bare W(110), tetrakis(dimethylamido)hafnium adsorbed on a full inhibitor layer of 3-hexyne (bound by hexyne → C6H9* + ½ H2; 3.4 per nm²), 1.48 nm² cell by r2SCAN+rVV10 => interatomic distance of the closest molecule–inhibitor hydrogen–hydrogen pair 2.26 angstrom, Hf height of the precursor above the pristine layer's top heavy atom 3.5 angstrom, q_Bader of the adsorbed molecule 0.02 e
bare Ru(0001) surface, dicarbonyl(cyclopentadienyl)(ethyl)ruthenium adsorbed on a full inhibitor layer of (dimethylamino)trimethylsilane (bound by SiMe3(NMe2) → SiC5H14N* + ½ H2; 1.9 per nm²), 1.57 nm² surface unit cell by r2SCAN+rVV10 => interatomic distance of the closest molecule–inhibitor hydrogen–hydrogen pair 2.34 angstrom, Ru height of the precursor above the pristine layer's top heavy atom 2.1 angstrom, q_Bader of the adsorbed molecule -0.01 e